Computed values

YAuBi2, (101) thin film, film thickness ca. 8 Å, Miller indices {112} in the underlying tetragonal lattice, P substitution at the outermost Bi positions
functional: BEEF-vdW
work function φ: 4.34 eV

TiSn2 in Fddd, no. 70, (010) surface plane, 7.3 Å thick layer
functional: GAM
work function φ: 3.86 eV

VPd2, (100) thin film, approx. thickness 12 Å, Ni instead of the outermost Pd
functional: DFT-HSE06
work function φ: 4.28 eV

ScPd5Ag2, (100) thin film, film thickness ca. 8 Å, Miller indices {110} in the underlying tetragonal lattice, Zn substitution at the outermost Ag positions
functional: DFT-HSE06
work function φ: 4.32 eV

Au3Sb2, (0001) thin film, approx. thickness 8 Å, Ni instead of the outermost Au
functional: DFT-HSE06
work function φ: 4.37 eV

PdAu4Ag4 in I4/mmm, no. 139, (001) surface plane, 6.0 Å thick layer
functional: optPBE-vdW
work function φ: 4.94 eV

PdAg4Sn in C2/m, (010) surface, 6.4 Å film
functional: DFT-r2SCAN
work function φ: 4.35 eV

Ca2Rh2Sb in C2/c, no. 15, (100) surface plane, 4.8 Å thick layer
functional: DFT-HSE06
work function φ: 3.14 eV

AuCu2In4, (100) thin film, ca. 11 Å thick, in the ordered crystal's own setting
functional: optB88-vdW
work function φ: 4.40 eV

Ba4Ag2N, (010) film, about 12 Å thick (on the ordered crystal's own axes), with Sr for the outermost Ba
functional: HISS
work function φ: 2.43 eV

Ba2P in Fd-3m, no. 227, (001) surface plane, 13.1 Å thick layer
functional: WC
work function φ: 0.63 eV

LaCuGa3 in I4mm, (100) surface, 4.2 Å film
functional: DFT-r2SCAN
work function φ: 4.05 eV